## Sn3SeTe2 [P-3m1]
PBEsol results
B$_{0}$: 50 GPa

## tetragonal LiAgSO$_{4}$ [I-4]
vdW-DF results
B$_{0}$: 42 GPa

## cubic GeTe$_{2}$ (germanium ditelluride) [Pa-3], with the lattice vectors of PbTe$_{2}$
PBEsol results
B$_{0}$: 13 GPa

## tetragonal Ti$_{2}$MoNi [P4/mmm]
PBEsol results
B$_{0}$: 175 GPa

## Cd2Hg2ZnTe5 [I-4m2]
PBEsol results
remark: doubtful: differences from other cells or methods may come from unequal k-meshes, smearings or other settings
B$_{0}$: 43 GPa

## ScAuPd4 [F-43m]
r2SCAN results
B$_{0}$: 158 GPa

## La6C2BiSb [Fm-3m]
HSE06 results
B$_{0}$: 67 GPa

## cubic LiHfPd$_{2}$ [Fm-3m], with the lattice vectors of MgHfPd$_{2}$
LDA results
B$_{0}$: 105 GPa